r2SCAN predicts that Os4La5Ca7O24 (P1, no. 1) (remark: the magnetic order is undecided) has a net magnetization of 0.0 Bohr magnetons per atom.
r2SCAN+rVV10 gives Al3AsS3 (Pmm2, no. 25) a net magnetization of 0.0 Bohr magnetons per atom.
r2SCAN+rVV10 gives 2H beta-GaSe a net magnetization of 0.0 Bohr magnetons per atom.
r2SCAN predicts that Hf6YbO10N2 (P1, no. 1) has a net magnetization of 0.0 Bohr magnetons per atom.
r2SCAN predicts that Ir4BiPb3O14 (R-3m, no. 166) has a net magnetization of 0.0 Bohr magnetons per atom.
r2SCAN+rVV10 gives SnMgCa3Te5 (R-3m, no. 166) a net magnetization of 0.0 Bohr magnetons per atom.
PBEsol predicts that TiBaN2 (P4/nmm, no. 129) has a net magnetization of 0.0 Bohr magnetons per atom.
r2SCAN+rVV10 predicts that CaY2Te4 (Pnma) has a net magnetization of 0.0 Bohr magnetons per atom.